DFT results

r²SCAN, from the optical spectrum gives NiInSb (F-43m) (wavelength: 633, thickness: 10) a free-carrier plasma frequency ωp of 5.13 eV. r²SCAN+rVV10, from the optical spectrum predicts that K2Sb3Te6 (C2/m, no. 12) (wavelength: 633, thickness: 10) has a free-carrier plasma frequency ωp of 1.99 eV. r²SCAN, from the optical spectrum predicts that Sc2MgS3 (I4/mmm, no. 139) has a free-carrier plasma frequency ωp of 4.20 eV. r²SCAN, from the optical spectrum gives ZrHfN (P3m1, no. 156) a free-carrier plasma frequency ωp of 3.92 eV. r²SCAN+rVV10, from the optical spectrum predicts that Ga3Se (R-3m, no. 166) has a free-carrier plasma frequency ωp of 7.05 eV. r²SCAN+rVV10, from the optical spectrum predicts that Bi2Y3Te (Immm, no. 71) has a free-carrier plasma frequency ωp of 3.81 eV. r²SCAN, from the optical spectrum predicts that Sm3NiSi2 (Pnma) has a free-carrier plasma frequency ωp of 1.38 eV. r²SCAN, from the optical spectrum predicts that Ta3WTe2S6 (Imm2) has a free-carrier plasma frequency ωp of 2.19 eV. r²SCAN, from the optical spectrum gives Zr4N5 (C2/m, no. 12) a free-carrier plasma frequency ωp of 2.76 eV. r²SCAN, from the optical spectrum gives Sn5GaMn6Zr (P-6m2, no. 187) a free-carrier plasma frequency ωp of 1.75 eV. r²SCAN+rVV10, from the optical spectrum gives SrLaTe2 (P-3m1) a free-carrier plasma frequency ωp of 2.62 eV. r²SCAN, from the optical spectrum predicts that NbVCo (Cmcm) (wavelength: 555, thickness: 200) has a free-carrier plasma frequency ωp of 2.04 eV. r²SCAN, from the optical spectrum gives In7La3 (Cmmm, no. 65) a free-carrier plasma frequency ωp of 3.24 eV. PBEsol, from the optical spectrum gives half-Heusler NiMgSb (wavelength: 555, thickness: 200) a free-carrier plasma frequency ωp of 5.90 eV. r²SCAN, from the optical spectrum gives Ta4N5 (I4/m, no. 87) a free-carrier plasma frequency ωp of 5.37 eV. r²SCAN, from the optical spectrum predicts that AlMoHf (Cmcm, no. 63) has a free-carrier plasma frequency ωp of 3.32 eV.